Relaxed structures from a DFT study of Cl at the coincidence interface of Ru(0001) with Ti(0001)

They can include metastable forms and reference structures, such as a clean host or a free molecule. Learned potentials proposed many of the starting structures, and made any amorphous part.

A slab (ClRu96Ti52, net moment 13.7 μB), relaxed in r2SCAN with the first 29 atoms held:
149
Lattice="10.8168 0 0 -5.4084 9.3676 0 0 0 32.56" pbc="T T F"
Ti 4.628 0.299 13.322
Ti 7.493 0.902 13.322
Ti -0.381 1.521 13.312
Ti 2.62 2.539 13.312
Ti 5.489 3.175 13.334
Ti 8.312 3.745 13.309
Ti 0.238 4.629 13.312
Ti 3.227 5.357 13.309
Ti 6.235 6.019 13.253
Ti -1.747 6.795 13.334
Ti 1.174 7.487 13.322
Ti 4.145 8.086 13.334
Ti -3.652 8.955 13.309
Ru 4.827 2.066 15.428
Ru 7.557 2.175 15.438
Ru 6.242 4.485 15.444
Ru -3.258 6.792 15.444
Ru -0.456 6.776 15.428
Ru 2.244 6.795 15.438
Ru 4.903 6.78 15.444
Ru -1.915 9.086 15.438
Ru 3.516 9.214 15.428
Ru 2.104 2.04 15.521
Ru -0.555 2.217 15.521
Ru 0.929 4.432 15.521
Ru 3.573 4.399 15.46
Ru -1.849 4.524 15.46
Ru -4.655 9.133 15.46
Ru 0.826 9.141 15.472
Cl 5.411 3.127 4.595
Ti 5.826 1.457 6.433
Ti 3.739 3.615 6.41
Ti 6.648 4.342 6.414
Ti -0.004 0.02 6.476
Ti 0.851 2.922 6.504
Ti -1.268 5.077 6.507
Ti 1.638 5.751 6.524
Ti -3.327 7.19 6.493
Ti -0.396 7.957 6.522
Ti 2.452 8.669 6.509
Ti 2.862 0.719 6.634
Ti 8.792 2.139 6.634
Ti 4.568 6.556 6.618
Ti 5.396 3.144 8.626
Ti 4.611 0.261 8.692
Ti 7.431 0.96 8.699
Ti -0.297 1.678 8.702
Ti 2.5 2.493 8.696
Ti 8.288 3.889 8.67
Ti 0.36 4.554 8.685
Ti 3.305 5.261 8.671
Ti 6.28 5.981 8.679
Ti -1.659 6.776 8.664
Ti 1.273 7.428 8.683
Ti 4.124 8.285 8.681
Ti -3.812 8.821 8.683
Ti 2.889 0.752 11.027
Ti 5.819 1.477 11.048
Ti 8.764 2.17 11.027
Ti 3.803 3.638 11.015
Ti 6.676 4.309 11.007
Ti -1.301 5.101 11.026
Ti 1.643 5.754 11.049
Ti 4.538 6.495 10.994
Ti -3.328 7.244 11.023
Ti 5.389 9.326 11.039
Ti 0.834 2.907 11.077
Ti -0.431 7.944 11.058
Ti 2.486 8.647 11.062
Ru 2.172 0.527 17.63
Ru 4.87 0.539 17.597
Ru 7.577 0.572 17.596
Ru 10.275 0.572 17.625
Ru 0.825 2.896 17.648
Ru 3.521 2.876 17.625
Ru 6.21 2.894 17.599
Ru 8.915 2.915 17.63
Ru -0.506 5.242 17.624
Ru 2.203 5.249 17.63
Ru 4.881 5.237 17.608
Ru 7.587 5.24 17.608
Ru -1.865 7.561 17.598
Ru 0.843 7.58 17.596
Ru 3.538 7.603 17.598
Ru 6.231 7.582 17.608
Ru -0.539 2.12 19.728
Ru 2.179 2.103 19.728
Ru 4.882 2.107 19.71
Ru 7.574 2.121 19.714
Ru -1.88 4.468 19.72
Ru 0.834 4.465 19.728
Ru 3.538 4.452 19.719
Ru 6.234 4.457 19.715
Ru -3.231 6.8 19.716
Ru -0.52 6.804 19.71
Ru 2.187 6.807 19.714
Ru 4.88 6.8 19.715
Ru -4.593 9.136 19.72
Ru -1.878 9.129 19.714
Ru 0.825 9.141 19.712
Ru 3.521 9.145 19.71
Ru 2.174 0.552 21.87
Ru 4.878 0.553 21.863
Ru 7.582 0.558 21.863
Ru 10.287 0.556 21.87
Ru 0.823 2.897 21.864
Ru 3.527 2.896 21.87
Ru 6.228 2.899 21.87
Ru 8.934 2.899 21.87
Ru -0.528 5.239 21.87
Ru 2.178 5.24 21.87
Ru 4.88 5.24 21.87
Ru 7.582 5.239 21.87
Ru -1.881 7.578 21.87
Ru 0.826 7.582 21.863
Ru 3.53 7.583 21.87
Ru 6.233 7.58 21.871
Ru -0.53 2.116 24.012
Ru 2.175 2.115 24.012
Ru 4.88 2.114 24.008
Ru 7.582 2.116 24.009
Ru -1.88 4.459 24.013
Ru 0.823 4.458 24.012
Ru 3.528 4.456 24.013
Ru 6.232 4.458 24.013
Ru -3.233 6.8 24.014
Ru -0.528 6.801 24.008
Ru 2.175 6.8 24.01
Ru 4.879 6.799 24.013
Ru -4.587 9.142 24.013
Ru -1.881 9.141 24.01
Ru 0.823 9.142 24.009
Ru 3.525 9.142 24.008
Ru 2.174 0.555 26.055
Ru 4.882 0.555 26.055
Ru 7.583 0.554 26.055
Ru 10.287 0.555 26.056
Ru 0.824 2.897 26.054
Ru 3.528 2.896 26.056
Ru 6.234 2.895 26.056
Ru 8.937 2.898 26.056
Ru -0.527 5.24 26.056
Ru 2.176 5.238 26.055
Ru 4.881 5.238 26.056
Ru 7.585 5.24 26.056
Ru -1.88 7.583 26.056
Ru 0.823 7.583 26.055
Ru 3.526 7.58 26.056
Ru 6.23 7.581 26.056

A slab (ClRu96Ti52, net moment 14.4 μB), relaxed in r2SCAN with the first 29 atoms held:
149
Lattice="10.8168 0 0 -5.4084 9.3676 0 0 0 32.56" pbc="T T F"
Ti 4.628 0.299 13.322
Ti 7.493 0.902 13.322
Ti -0.381 1.521 13.312
Ti 2.62 2.539 13.312
Ti 5.489 3.175 13.334
Ti 8.312 3.745 13.309
Ti 0.238 4.629 13.312
Ti 3.227 5.357 13.309
Ti 6.235 6.019 13.253
Ti -1.747 6.795 13.334
Ti 1.174 7.487 13.322
Ti 4.145 8.086 13.334
Ti -3.652 8.955 13.309
Ru 4.827 2.066 15.428
Ru 7.557 2.175 15.438
Ru 6.242 4.485 15.444
Ru -3.258 6.792 15.444
Ru -0.456 6.776 15.428
Ru 2.244 6.795 15.438
Ru 4.903 6.78 15.444
Ru -1.915 9.086 15.438
Ru 3.516 9.214 15.428
Ru 2.104 2.04 15.521
Ru -0.555 2.217 15.521
Ru 0.929 4.432 15.521
Ru 3.573 4.399 15.46
Ru -1.849 4.524 15.46
Ru -4.655 9.133 15.46
Ru 0.826 9.141 15.472
Ti -0.004 0.019 6.5
Ti 2.912 0.748 6.516
Ti 5.826 1.452 6.516
Ti 8.741 2.165 6.516
Ti 0.827 2.896 6.512
Ti 3.734 3.616 6.5
Ti 6.654 4.337 6.499
Ti -1.25 5.055 6.5
Ti 1.645 5.777 6.517
Ti 4.569 6.497 6.499
Ti -3.335 7.223 6.5
Ti -0.423 7.948 6.516
Ti 2.485 8.656 6.516
Ti 4.568 0.256 8.682
Ti 7.487 0.977 8.682
Ti -0.406 1.692 8.683
Ti 2.486 2.432 8.683
Ti 5.396 3.142 8.662
Ti 8.314 3.854 8.663
Ti 0.4 4.566 8.683
Ti 3.322 5.302 8.663
Ti 6.235 6.019 8.66
Ti -1.67 6.731 8.662
Ti 1.242 7.457 8.682
Ti 4.163 8.184 8.662
Ti -3.746 8.902 8.663
Ti 2.898 0.755 11.045
Ti 8.753 2.173 11.046
Ti 3.79 3.635 11.024
Ti 6.679 4.322 11.013
Ti -1.296 5.094 11.024
Ti 1.644 5.761 11.046
Ti 4.543 6.482 11.014
Ti -3.336 7.252 11.013
Ti 5.391 9.328 11.024
Ti 5.828 1.467 11.055
Ti 0.826 2.895 11.072
Ti -0.439 7.942 11.055
Ti 2.496 8.646 11.056
Ru 2.173 0.527 17.63
Ru 4.871 0.539 17.598
Ru 7.577 0.572 17.598
Ru 10.275 0.573 17.626
Ru 0.825 2.897 17.649
Ru 3.521 2.876 17.624
Ru 6.21 2.894 17.599
Ru 8.915 2.915 17.631
Ru -0.505 5.242 17.624
Ru 2.204 5.25 17.63
Ru 4.882 5.236 17.608
Ru 7.587 5.24 17.609
Ru -1.865 7.561 17.599
Ru 0.844 7.58 17.596
Ru 3.538 7.603 17.598
Ru 6.232 7.582 17.609
Ru -0.539 2.119 19.728
Ru 2.18 2.102 19.728
Ru 4.882 2.107 19.71
Ru 7.574 2.121 19.712
Ru -1.88 4.469 19.72
Ru 0.835 4.466 19.727
Ru 3.538 4.453 19.719
Ru 6.235 4.457 19.715
Ru -3.231 6.802 19.716
Ru -0.521 6.805 19.71
Ru 2.187 6.806 19.714
Ru 4.882 6.801 19.716
Ru -4.59 9.135 19.72
Ru -1.88 9.128 19.714
Ru 0.825 9.142 19.712
Ru 3.521 9.146 19.71
Ru 2.175 0.554 21.88
Ru 4.877 0.552 21.866
Ru 7.582 0.557 21.859
Ru 10.29 0.555 21.873
Ru 0.826 2.896 21.86
Ru 3.526 2.895 21.865
Ru 6.228 2.9 21.867
Ru 8.935 2.9 21.867
Ru -0.528 5.241 21.866
Ru 2.178 5.24 21.869
Ru 4.881 5.242 21.866
Ru 7.583 5.241 21.874
Ru -1.879 7.578 21.88
Ru 0.825 7.582 21.858
Ru 3.533 7.583 21.865
Ru 6.232 7.58 21.88
Ru -0.527 2.116 24.011
Ru 2.175 2.124 24.017
Ru 4.878 2.114 24.007
Ru 7.582 2.116 24.003
Ru -1.879 4.462 24.011
Ru 0.82 4.456 24.015
Ru 3.533 4.454 24.015
Ru 6.231 4.461 24.012
Ru -3.233 6.792 24.015
Ru -0.52 6.797 24.014
Ru 2.176 6.806 24.012
Ru 4.871 6.795 24.018
Ru -4.593 9.146 24.014
Ru -1.873 9.145 24.011
Ru 0.821 9.14 24.008
Ru 3.528 9.14 24.007
Ru 4.917 0.575 26.05
Ru 2.174 0.553 26.067
Ru 7.584 0.554 26.052
Ru 10.254 0.574 26.05
Ru 0.813 2.913 26.053
Ru 3.538 2.912 26.054
Ru 6.234 2.896 26.055
Ru 8.937 2.898 26.052
Ru -0.519 5.224 26.055
Ru 2.177 5.238 26.051
Ru 4.873 5.221 26.055
Ru 7.586 5.201 26.051
Ru -1.881 7.585 26.069
Ru 0.841 7.584 26.053
Ru 3.508 7.581 26.055
Ru 6.233 7.583 26.068
Cl -3.234 8.36 28.006

A slab (ClRu95Ti52, net moment 13.2 μB), relaxed in r2SCAN with the first 29 atoms held:
148
Lattice="10.8168 0 0 -5.4084 9.3676 0 0 0 32.56" pbc="T T F"
Ti 4.628 0.299 13.322
Ti 7.493 0.902 13.322
Ti -0.381 1.521 13.312
Ti 2.62 2.539 13.312
Ti 5.489 3.175 13.334
Ti 8.312 3.745 13.309
Ti 0.238 4.629 13.312
Ti 3.227 5.357 13.309
Ti 6.235 6.019 13.253
Ti -1.747 6.795 13.334
Ti 1.174 7.487 13.322
Ti 4.145 8.086 13.334
Ti -3.652 8.955 13.309
Ru 4.827 2.066 15.428
Ru 7.557 2.175 15.438
Ru 6.242 4.485 15.444
Ru -3.258 6.792 15.444
Ru -0.456 6.776 15.428
Ru 2.244 6.795 15.438
Ru 4.903 6.78 15.444
Ru -1.915 9.086 15.438
Ru 3.516 9.214 15.428
Ru 2.104 2.04 15.521
Ru -0.555 2.217 15.521
Ru 0.929 4.432 15.521
Ru 3.573 4.399 15.46
Ru -1.849 4.524 15.46
Ru -4.655 9.133 15.46
Ru 0.826 9.141 15.472
Cl 7.069 2.643 4.678
Ti 5.787 1.426 6.449
Ti 8.774 2.144 6.444
Ti 6.654 4.381 6.428
Ti -0.013 0.041 6.511
Ti 2.932 0.741 6.529
Ti 0.796 2.878 6.529
Ti 1.646 5.777 6.511
Ti 4.602 6.478 6.51
Ti -3.353 7.21 6.512
Ti -0.424 7.982 6.529
Ti 3.663 3.643 6.576
Ti -1.191 5.101 6.577
Ti 2.496 8.576 6.584
Ti 7.476 0.99 8.642
Ti 5.425 3.14 8.624
Ti 8.299 3.829 8.625
Ti 4.591 0.284 8.699
Ti -0.449 1.702 8.699
Ti 2.453 2.395 8.706
Ti 0.466 4.546 8.71
Ti 3.308 5.372 8.687
Ti 6.247 5.981 8.676
Ti -1.688 6.782 8.682
Ti 1.19 7.413 8.707
Ti 4.208 8.172 8.679
Ti -3.75 8.904 8.661
Ti 2.898 0.747 11.05
Ti 5.834 1.473 11.044
Ti 8.741 2.176 11.034
Ti 3.797 3.635 11.009
Ti 6.683 4.313 11.002
Ti -1.3 5.091 11.011
Ti 4.547 6.482 11.022
Ti -3.342 7.255 11.017
Ti 2.495 8.65 11.044
Ti 5.396 9.334 11.029
Ti 0.824 2.89 11.081
Ti 1.647 5.757 11.055
Ti -0.441 7.944 11.064
Ru 2.171 0.53 17.632
Ru 4.869 0.539 17.594
Ru 7.576 0.571 17.597
Ru 10.275 0.572 17.622
Ru 0.824 2.897 17.647
Ru 3.52 2.877 17.623
Ru 6.208 2.895 17.599
Ru 8.915 2.915 17.63
Ru -0.505 5.243 17.623
Ru 2.201 5.249 17.644
Ru 4.879 5.238 17.608
Ru 7.586 5.241 17.606
Ru -1.863 7.56 17.6
Ru 0.844 7.58 17.595
Ru 3.537 7.603 17.596
Ru 6.229 7.581 17.609
Ru -0.539 2.119 19.725
Ru 2.179 2.104 19.739
Ru 4.88 2.106 19.708
Ru 7.574 2.122 19.711
Ru -1.88 4.47 19.718
Ru 0.833 4.466 19.727
Ru 3.538 4.453 19.719
Ru 6.233 4.46 19.714
Ru -3.231 6.801 19.714
Ru -0.52 6.804 19.722
Ru 2.187 6.808 19.713
Ru 4.881 6.8 19.727
Ru -4.593 9.136 19.718
Ru -1.88 9.129 19.713
Ru 0.822 9.141 19.71
Ru 3.521 9.145 19.709
Ru 2.174 0.554 21.871
Ru 4.877 0.552 21.854
Ru 7.581 0.555 21.86
Ru 10.288 0.556 21.862
Ru 0.822 2.904 21.862
Ru 3.528 2.904 21.868
Ru 6.225 2.902 21.868
Ru 8.937 2.901 21.867
Ru -0.522 5.235 21.869
Ru 2.178 5.241 21.877
Ru 4.874 5.237 21.869
Ru 7.582 5.241 21.862
Ru -1.879 7.577 21.871
Ru 0.834 7.58 21.861
Ru 3.523 7.581 21.869
Ru 6.232 7.58 21.872
Ru -0.536 2.11 24.008
Ru 2.176 2.121 24.012
Ru 4.886 2.107 24.005
Ru 7.582 2.117 23.98
Ru -1.889 4.457 24.009
Ru 0.861 4.48 24.018
Ru 3.49 4.479 24.02
Ru 6.241 4.458 24.009
Ru -3.232 6.806 24.011
Ru -0.522 6.798 24.009
Ru 2.177 6.758 24.017
Ru 4.875 6.797 24.014
Ru -4.581 9.139 24.01
Ru -1.884 9.139 24.006
Ru 0.82 9.152 24.006
Ru 3.529 9.152 24.004
Ru 4.881 0.555 26.042
Ru 7.585 0.568 26.044
Ru 10.289 0.555 26.042
Ru 0.785 2.881 26.028
Ru 3.567 2.88 26.029
Ru 6.245 2.891 26.045
Ru 8.926 2.889 26.044
Ru -0.56 5.214 26.03
Ru 4.913 5.213 26.03
Ru 7.586 5.241 26.043
Ru 0.831 7.624 26.029
Ru 3.519 7.623 26.029
Ru 2.174 0.544 26.062
Ru -1.89 7.588 26.062
Ru 6.24 7.587 26.062

A slab (ClRu96Ti52, net moment 14.4 μB), relaxed in r2SCAN with the first 29 atoms held:
149
Lattice="10.8168 0 0 -5.4084 9.3676 0 0 0 32.56" pbc="T T F"
Ti 4.628 0.299 13.322
Ti 7.493 0.902 13.322
Ti -0.381 1.521 13.312
Ti 2.62 2.539 13.312
Ti 5.489 3.175 13.334
Ti 8.312 3.745 13.309
Ti 0.238 4.629 13.312
Ti 3.227 5.357 13.309
Ti 6.235 6.019 13.253
Ti -1.747 6.795 13.334
Ti 1.174 7.487 13.322
Ti 4.145 8.086 13.334
Ti -3.652 8.955 13.309
Ru 4.827 2.066 15.428
Ru 7.557 2.175 15.438
Ru 6.242 4.485 15.444
Ru -3.258 6.792 15.444
Ru -0.456 6.776 15.428
Ru 2.244 6.795 15.438
Ru 4.903 6.78 15.444
Ru -1.915 9.086 15.438
Ru 3.516 9.214 15.428
Ru 2.104 2.04 15.521
Ru -0.555 2.217 15.521
Ru 0.929 4.432 15.521
Ru 3.573 4.399 15.46
Ru -1.849 4.524 15.46
Ru -4.655 9.133 15.46
Ru 0.826 9.141 15.472
Ti -0.004 0.018 6.5
Ti 2.914 0.749 6.517
Ti 5.826 1.452 6.517
Ti 8.743 2.165 6.516
Ti 0.827 2.896 6.512
Ti 3.735 3.615 6.499
Ti 6.655 4.337 6.5
Ti -1.249 5.054 6.5
Ti 1.646 5.776 6.517
Ti 4.57 6.496 6.499
Ti -3.334 7.223 6.5
Ti -0.422 7.948 6.516
Ti 2.486 8.656 6.517
Ti 4.569 0.255 8.683
Ti 7.488 0.977 8.682
Ti -0.405 1.692 8.683
Ti 2.487 2.432 8.684
Ti 5.396 3.141 8.662
Ti 8.315 3.853 8.663
Ti 0.401 4.565 8.684
Ti 3.323 5.302 8.663
Ti 6.236 6.019 8.66
Ti -1.669 6.731 8.662
Ti 1.243 7.457 8.683
Ti 4.164 8.183 8.662
Ti -3.745 8.902 8.663
Ti 2.898 0.754 11.046
Ti 8.754 2.173 11.046
Ti 3.79 3.635 11.024
Ti 6.679 4.322 11.013
Ti -1.294 5.094 11.024
Ti 1.646 5.76 11.046
Ti 4.544 6.482 11.013
Ti -3.335 7.252 11.013
Ti 5.392 9.327 11.024
Ti 5.829 1.466 11.055
Ti 0.828 2.896 11.072
Ti -0.439 7.941 11.055
Ti 2.497 8.646 11.056
Ru 2.172 0.526 17.631
Ru 4.871 0.539 17.597
Ru 7.577 0.571 17.598
Ru 10.276 0.571 17.626
Ru 0.826 2.896 17.647
Ru 3.521 2.877 17.625
Ru 6.21 2.893 17.596
Ru 8.915 2.914 17.63
Ru -0.505 5.242 17.625
Ru 2.204 5.249 17.631
Ru 4.881 5.237 17.609
Ru 7.587 5.24 17.609
Ru -1.864 7.561 17.596
Ru 0.844 7.58 17.597
Ru 3.539 7.603 17.601
Ru 6.231 7.582 17.61
Ru -0.541 2.12 19.728
Ru 2.18 2.103 19.727
Ru 4.883 2.107 19.709
Ru 7.576 2.12 19.715
Ru -1.879 4.468 19.714
Ru 0.834 4.467 19.728
Ru 3.539 4.453 19.719
Ru 6.235 4.459 19.716
Ru -3.232 6.799 19.716
Ru -0.518 6.803 19.71
Ru 2.186 6.806 19.715
Ru 4.881 6.799 19.716
Ru -4.593 9.135 19.72
Ru -1.878 9.129 19.714
Ru 0.826 9.141 19.712
Ru 3.521 9.146 19.711
Ru 2.176 0.552 21.866
Ru 4.879 0.553 21.858
Ru 7.583 0.561 21.866
Ru 10.287 0.56 21.873
Ru 0.824 2.896 21.859
Ru 3.527 2.896 21.866
Ru 6.229 2.899 21.863
Ru 8.934 2.899 21.875
Ru -0.527 5.239 21.875
Ru 2.175 5.239 21.873
Ru 4.884 5.239 21.873
Ru 7.583 5.239 21.876
Ru -1.88 7.578 21.864
Ru 0.824 7.579 21.866
Ru 3.531 7.583 21.87
Ru 6.236 7.578 21.874
Ru -0.532 2.112 24.019
Ru 2.176 2.115 24.012
Ru 4.881 2.115 24.008
Ru 7.585 2.112 24.016
Ru -1.879 4.459 23.99
Ru 0.827 4.462 24.019
Ru 3.528 4.458 24.013
Ru 6.229 4.462 24.02
Ru -3.238 6.801 24.02
Ru -0.523 6.802 24.015
Ru 2.177 6.801 24.007
Ru 4.878 6.8 24.011
Ru -4.588 9.141 24.014
Ru -1.88 9.141 24.009
Ru 0.824 9.141 24.01
Ru 3.526 9.14 24.006
Ru 0.86 2.876 26.044
Ru 6.197 2.875 26.046
Ru -1.881 7.625 26.046
Ru 7.58 0.543 26.053
Ru 10.292 0.542 26.054
Ru 2.172 0.553 26.052
Ru 4.886 0.553 26.052
Ru 3.529 2.9 26.053
Ru 8.936 2.888 26.075
Ru -0.518 5.247 26.075
Ru 2.189 5.241 26.054
Ru 4.868 5.242 26.055
Ru 7.578 5.244 26.075
Ru 0.831 7.592 26.053
Ru 3.525 7.58 26.06
Ru 6.221 7.59 26.055
Cl -1.874 4.46 27.993
